Simulation summary

Formula, Space group, Method, Result
monoclinic Cu₂In₂Sn, C2/c, r²SCAN, 11 component of the elastic stiffness tensor in Voigt notation 110 GPa; 12 component of the elastic stiffness tensor in Voigt notation 51.9 GPa; 13 component of the elastic stiffness tensor in Voigt notation 54.0 GPa; 22 component of the elastic stiffness tensor in Voigt notation 93.3 GPa; 23 component of the elastic stiffness tensor in Voigt notation 60.0 GPa; 33 component of the elastic stiffness tensor in Voigt notation 105 GPa
cubic Ca₄MgB₃N₆, Im-3m, r²SCAN, 11 component of the elastic stiffness tensor in Voigt notation 147 GPa; 12 component of the elastic stiffness tensor in Voigt notation 74.4 GPa; 44 component of the elastic stiffness tensor in Voigt notation 48.8 GPa
monoclinic LaN₂, C2/c, r²SCAN, 46 component of the elastic stiffness tensor in Voigt notation 23.5 GPa
monoclinic In₃AlN₄, Cm, r²SCAN, 44 component of the elastic stiffness tensor in Voigt notation 65.3 GPa; 55 component of the elastic stiffness tensor in Voigt notation 75.1 GPa; 66 component of the elastic stiffness tensor in Voigt notation 60.8 GPa; 15 component of the elastic stiffness tensor in Voigt notation 16.0 GPa; 25 component of the elastic stiffness tensor in Voigt notation -6.8 GPa; 35 component of the elastic stiffness tensor in Voigt notation -4.2 GPa